Computed values

Compound, Symmetry, Case, Theory, Remark, Result
amorphous In-Ga mixed oxide with a molar In-to-Ga ratio of 2:1, -, "O atom (neighbours In at 2.05 Å (which has 5 O), In at 2.06 Å (5 O), In at 2.16 Å (6 O); 2.6 Å from the defect) at an O vacancy (charge +2; the missing O was bonded to 4 In; nearest metals In at 2.3 Å, In at 2.4 Å, In at 2.5 Å, In at 2.8 Å and In at 3.0 Å)", r2SCAN with half a core hole, such values missed their lab check; a learned potential made the glass, "O K-edge XANES onset shift (same atom, with defect minus without) -0.21 eV; ΔE_centroid (O K-edge XAS, relative to the same atom without the defect) 0.01 eV"
amorphous In-Ga mixed oxide with a molar In-to-Ga ratio of 1:2, -, "O atom (bonded to 4 Ga; 3.45 Å from the defect) at interstitial H (charge +1; as a hydroxyl; nearest metals Ga at 2.5 Å, In at 2.6 Å, Ga at 2.6 Å, In at 2.7 Å and In at 2.9 Å)", r2SCAN, "not checked against measurements; a learned potential made the glass; without the cell's charged background, about 0.2 eV higher per unit of positive charge; with the core hole its sign may differ", "ΔEB(O 1s, initial state) with respect to the pristine-film O average 0.43 eV; O 1s binding energy shift in the initial-state approximation, relative to the same atom without the defect -0.09 eV"
cristobalite-like GeSe2, I-42d, argon at an interstitial site, HSE06, this charge state isn't settled, Ar–Se nearest-neighbour bond length for charge +2 2.77 angstrom; Ar–Se nearest-neighbour bond length for charge 0 2.97 angstrom; Ar–Se nearest-neighbour bond length for charge -2 3.03 angstrom
Mo3Si, Pm-3n, P migration by the interstitial mechanism, r2SCAN, not checked against measurements, 3D migration energy barrier Em without zero-point correction 0.16 eV; ZPE-corrected migration barrier for 3D diffusion 0.14 eV